First-principles data

crystal, symmetry, case, method, density of states within about 0.2 eV of the Fermi level [states/eV per atom]
(100)-oriented BaAg4Sb2 surface, P4_2/mnm, slab thickness = 12.7 Å, vdW-DF3-opt2, 0.290